First-principles data

Within LAK, In$_{8}$RhLa$_{2}$ in P4/mmm (structure optimized with r2SCAN) is found to have an a-axis ρ₀λ figure of merit in the constant-mean-free-path approximation of 14.6 ×10⁻¹⁶ Ω m², a ρλ along the c axis at constant λ of 33.4 ×10⁻¹⁶ Ω m² and a ratio λ/⟨σ⟩ of mean free path to direction-averaged conductivity (constant λ) of 18.0 ×10⁻¹⁶ Ω m².

Within ωB97X-D3(BJ), gaseous ZnEt(iPr) (name: ethyl(isopropyl)zinc) is found to have a zero-point vibrational energy (ZPVE) of 4.296 eV.

The etch reaction GaF3(s) + 2 HNMe2(g) → GaF(NMe2)2(g) + 2 HF(g) of bulk GaF3 in R-3c was studied in ωB97M-V//r2SCAN+rVV10 (remark: only r2SCAN+rVV10 has a lab check's verdict), where its overall reaction energy, normalized per atom removed equals 3.47 eV.

Within DFT (PBEsol), a Pt adatom on Mo(110) (remark: the same calculation in r2SCAN+rVV10 missed its lab check on barriers) is found to have an adatom migration barrier for hopping in the most favourable direction of 0.586 eV.

Sr adatom on free-standing DV-graphene with 4 rim C atoms exchanged for O was studied in rev-vdW-DF2 on r2SCAN+rVV10 geometries (remark: the same calculation in r2SCAN+rVV10 missed its lab check), where its binding energy at the most stable site, relative to the free atom (positive = bound) equals 2.16 eV and its energy change from an adatom on the pristine sheet to the most stable site equals -1.23 eV.

Within scalar-relativistic r2SCAN, a two-atom system of uncharged Br and Pb in free space (state: lowest found, energy reference: free atoms) (remark: not checked against measurements) is found to have an interaction energy at a separation of 0.8 Å of 655.9 eV, an interaction energy at a separation of 0.9 Å of 404.8 eV and an interaction energy at a separation of 1 Å of 254.2 eV.

Within LAK on r2SCAN geometries, an O atom (bonded to 3 Ga; 3.42 Å from the defect) at an O vacancy holding two H (charge +2; as one H on metal and a hydroxyl; the missing O was bonded to 3 Ga; nearest metals Ga at 2.0 Å, Ga at 2.2 Å, Ga at 2.6 Å, Ga at 3.2 Å and Ga at 3.4 Å) in amorphous oxide of In and Ga in the atomic ratio 1:5 (remark: such values missed their lab check; a learned potential made the glass) is found to have a nuclear quadrupole coupling constant C_Q of ¹⁷O of 3.41 MHz.

The initial uptake of MoCl5 after the inhibitor 1-hexyne (100 Pa; a full layer wherever it stays) on clean Mo(110) compared with amorphous SiO$_{2}$ with an OH density of 4.1 nm⁻² (gas-phase precursor at a pressure of 10 Pa) was studied in transition-state theory on optB88-vdW//r2SCAN+rVV10 (no better than guessing on published processes) (remark: r2SCAN+rVV10 missed its lab check on sticking probabilities; first steps on ideal surfaces, not a film's selectivity; one patch of a glass that a learned potential made; the slab has a lower form; this approach missed its lab check on selectivity; uptake on Mo(110) may be too low; uptake on SiO2 may be too low), where its log10 of the ratio of the uptake rate on Mo(110) to that on SiO$_{2}$ at 250 °C equals -32.0, its log10 of the ratio of the uptake rate on Mo(110) to that on SiO$_{2}$ at 400 °C equals -25.6 and its log10 of the ratio of the uptake rate on Mo(110) to that on SiO$_{2}$ at 550 °C equals -21.2.

parallel bilayer InSe with AbbA BccB stacking (out-of-plane pressure of 8 GPa, stacking labeled bottom to top, anions in uppercase) was studied in rev-vdW-DF2 (remark: not checked against measurements), where its potential step (top vacuum minus bottom vacuum) equals -5.7 mV, its interlayer shear frequency ω$_{S}$ in the rigid-layer model equals 31.2 1/cm, its rigid-layer breathing mode frequency equals 52.3 1/cm and its ΔV (electrostatic potential averaged over atomic sites, top layer − bottom layer) equals -0.6 mV.

Mo on Si's site in diamond cubic Si in Fd-3m (charge -1, spin 1/2, about D2d symmetry, nucleus: Si with 4 Si at 2.35 to 2.36 Å, 5.94 Å from the atom with the most spin, mean of 4 alike) was studied in HSE06 hybrid DFT, where its net spin within the atom's Voronoi cell equals 0.002 electrons and its p contribution to the site's PAW-sphere spin magnetisation equals 0.001 electrons.

Within PBEsol ΔSCF on r2SCAN+rVV10 geometries, a Zr atom (in C6H18N3Zr; bonded to 3 N, and to 3 O of the surface) of the adsorbed product of the step O-H* + Zr(NMe2)4 → O-Zr(NMe2)3* + HNMe2 on hydroxylated α-Al2O3(0001), with 15.3 bridging OH per nm² (coverage 0.73 per nm²) (remark: its lab check passed, but had no case like this; its calibration, in a metal, may not carry over; the product may have lower forms; less sure for a transition metal in a compound) is found to have a BE(Zr 3d5/2) relative to E$_{vac}$ of the surface prior to adsorption (single-line experimental calibration) of 184.24 eV.

The reaction HfCp(NMe2)3 → C11H22HfN3* + H* (by C-H scission; HfCp(NMe2)3 = (cyclopentadienyl)tris(dimethylamido)hafnium) at a full inhibitor layer of ethanol (bound by EtOH → C2H5O* + ½ H2; 5.7 per nm²), less one molecule per cell, on clean Ru(0001) (A = 1.57 nm² per cell) was studied in r2SCAN+rVV10 (remark: an unconfirmed saddle; the inhibitors move aside, over an unknown barrier), where its interatomic distance between the reacting carbon and hydrogen atoms at the transition state equals 1.68 Å, its interatomic distance between the reacting hydrogen and ruthenium atoms at the transition state equals 1.71 Å and its interatomic distance between the reacting carbon and ruthenium atoms at the transition state equals 2.37 Å.

A S substitutional in C in Fd$\bar{3}$m (neutral charge state, defect density 1×10²⁰ cm⁻³) was studied in r2SCAN + T-matrix and Boltzmann transport (remark: this method missed its lab check), where its average inverse relaxation time for phonon-defect scattering at 4 THz (mass term only) equals 0.13 ns⁻¹, its average inverse relaxation time for phonon-defect scattering at 6 THz (mass term only) equals 0.80 ns⁻¹, its average inverse relaxation time for phonon-defect scattering at 8 THz (mass term only) equals 3.3 ns⁻¹, its average inverse relaxation time for phonon-defect scattering at 12 THz (mass term only) equals 47 ns⁻¹, its average inverse relaxation time for phonon-defect scattering at 16 THz (mass term only) equals 130 ns⁻¹ and its average inverse relaxation time for phonon-defect scattering at 24 THz (mass term only) equals 64 ns⁻¹.

Within r2SCAN with semicore states, an O atom (bonded to 3 In and 1 Zn at 2.08 to 2.27 Å) in amorphous oxide of In and Zn in the atomic ratio 5:1 (pristine, quenched model 2) (remark: such values missed their lab check; a learned potential made the glass) is found to have a nuclear quadrupole coupling constant C_Q of ¹⁷O of -2.03 MHz.

Within r2SCAN meta-GGA, a Ga atom (neighbours O at 1.82, 1.85 and 1.87 Å; H at 1.55 Å; nearest metal Ga at 3.10 Å; 1.55 Å from the defect) at an O vacancy holding two H (charge 0; as two H on metals; the missing O was bonded to 2 Ga and 2 Zn; nearest metals Zn at 1.8 Å, Ga at 2.0 Å, Ga at 2.1 Å, Zn at 2.3 Å and Ga at 3.3 Å) in amorphous oxide of Ga and Zn in the atomic ratio 5:1 (remark: such values missed their lab check; a learned potential made the glass) is found to have a nuclear quadrupole coupling constant C_Q of ⁷¹Ga of 26.2 MHz and a η (EFG) of 0.50.

Within r2SCAN+rVV10, a free-standing (001) slab of polar orthorhombic (Pca21) HfO$_{2}$ with 6 cation layers (P along [001], 1×2 supercell, 2 each of OH⁻ on the (+) polar surface and H⁺ on the (−) polar surface, Hf-site doping with 1 Be plus 1 O vacancy per 52 Å² supercell, Be in cation layer 1 counted from the (+) surface) (remark: not checked against measurements; includes a lasting rearrangement of the host; sensitive to the arrangement of H) is found to have a change in vacuum-level discontinuity on dopant incorporation (surface with positive polarization charge minus surface with negative polarization charge) of 0.22 eV.

A C atom (in CH4GaO; bonded to 3 H and Ga) of the adsorbed product of the step O-GaMe2* + H2O → O-GaMe(OH)* + CH4 (earlier: GaMe3 binds at O-H and loses Me as CH4) on amorphous InGaZnO$_{4}$ with 6.9 OH groups/nm² (surface coverage 0.86 nm⁻²) was studied in r2SCAN on r2SCAN+rVV10 geometries (remark: one small patch, and a learned potential made the glass; the surface is metastable, as it has a lower form; the product may have lower forms), where its ground-state QTAIM charge of C equals -0.45 e, its final-state Bader charge of C, including the core-hole charge equals -1.21 e and its number of electrons gained by the adsorbate on core-hole formation from Bader analysis, which overestimates the charge transfer equals 0.23.

Within r2SCAN meta-GGA, interstitial N adjacent to interstitial N in 4H-SiC in P6$_{3}$mc (4H host, defect of charge 0 at the C site having 4 Si atoms 1.89 Å away) (remark: such values missed their lab check) is found to have an initial-state C 1s core-level shift ΔE$_{B}$ with respect to the perfect crystal for the atom at 1.0 Å from the defect centre of 1.53 eV, an initial-state C 1s core-level shift ΔE$_{B}$ with respect to the perfect crystal for the atom at 2.5 Å from the defect centre of 0.58 eV, an initial-state C 1s core-level shift ΔE$_{B}$ with respect to the perfect crystal for the atom at 2.6 Å from the defect centre of -0.31 eV, an initial-state C 1s core-level shift ΔE$_{B}$ with respect to the perfect crystal for the atom at 2.7 Å from the defect centre of 0.00 eV, an initial-state C 1s core-level shift ΔE$_{B}$ with respect to the perfect crystal for the atom at 3.2 Å from the defect centre of -0.35 eV and an initial-state C 1s core-level shift ΔE$_{B}$ with respect to the perfect crystal for the atom at 3.4 Å from the defect centre of -0.32 eV.

Within HSE06 on r2SCAN geometries, an O atom (bonded to 3 In and 1 Zn; 3.14 Å from the defect) at interstitial H (charge +1; as a hydroxyl; nearest metals In at 2.4 Å, In at 2.7 Å, In at 2.8 Å, In at 2.9 Å and In at 3.3 Å) in amorphous oxide of In and Zn in the atomic ratio 2:1 (remark: such values missed their lab check; a learned potential made the glass) is found to have a nuclear quadrupole coupling constant C_Q of ¹⁷O of -3.51 MHz.

Within r2SCAN meta-GGA, LaCuAl3 in I4mm is found to have a lattice constant a of 4.286 Å and a cell length c of 10.671 Å.

Within HSE06 on r2SCAN geometries, an H atom (neighbours Zn at 1.69 Å (which has 4 O), Zn at 1.80 Å (4 O); nearest O at 2.32 and 2.52 Å) at interstitial H (charge 0; as H on metal; nearest metals Zn at 1.7 Å, Zn at 1.8 Å, Zn at 2.9 Å, In at 3.1 Å and Zn at 3.2 Å) in amorphous In-Zn oxide (In:Zn = 1:2) (remark: a learned potential made the glass; this form is never the stable one in HSE06) is found to have a ¹H isotropic hyperfine parameter a of 661 MHz, a ¹H hyperfine interaction along the principal axis of weakest coupling of 660 MHz, a ¹H hyperfine interaction along the principal axis of second-strongest coupling of 662 MHz and a principal ¹H hyperfine coupling constant of greatest magnitude of 663 MHz.

the gas-phase dissociative electron attachment e⁻ + SiF2Cl → SiFCl + F⁻ was studied in r2SCAN-D4//ωB97X-D3(BJ) (remark: not checked against measurements), where its thermochemical threshold at 0 K equals 1.57 eV.

atomic Si adsorbed on Mo/Si-terminated tetragonal MoSi2(110) was studied in rev-vdW-DF2, where its shortest Si_ads–Si_surf distance equals 2.28 Å and its closest Si(ads)–Mo(surf) contact equals 2.83 Å.

Within r2SCAN+rVV10, tetragonal (P42/nmc) HfO2 with Sn on 37.5% of the cation sites (stress-free, one quasi-random Hf20Sn12O64 cell) (remark: this method missed its lab check; the monoclinic phase is strongly distorted; the tetragonal cell is distorted, and is tetragonal only on average) is found to have an energy difference from the monoclinic phase, E − E$_{monoclinic}$ of 69.3 meV per formula unit.